{"compound": "zinc blende Al₀.₇₅Sc₀.₂₅N co-doped with 4.17% Zn and 4.17% Si on the cation sites", "system": "zero stress, one Al₃₂Sc₁₂Si₂Zn₂N₄₈ special quasirandom structure (SQS)", "method": "r2SCAN+rVV10", "effective coordination number around Si": 4.0, "average bond length of Si [Å]": 1.788, "effective coordination number around N": 3.8, "average bond length of N [Å]": 1.928}